First-principles data

When As$_{2}$B$_{4}$Ta$_{3}$ (Immm, orthorhombic) is calculated with DFT (r2SCAN), the volume is 13.0 Å3/atom.

When boron monoselenide (BSe) (C2/m, monoclinic) is calculated with r2SCAN+rVV10, the sliding energy barrier is 1.09 meV/Å² and the interlayer sliding barrier (at the harder gap if there are two) is 1.09 meV/Å².

We ran r2SCAN+rVV10 on Mg$_{2}$O$_{4}$Pd (Imma, orthorhombic) and found that its K$_{0}$ is 157 GPa.

When LaO$_{6}$Y$_{3}$ (R3, rhombohedral) is calculated with DFT (r2SCAN), the mass per unit volume is 5.48 g/cc, the decomposition energy (negative if stable) is 50 meV per atom and the cohesive energy is 7.11 eV atom⁻¹.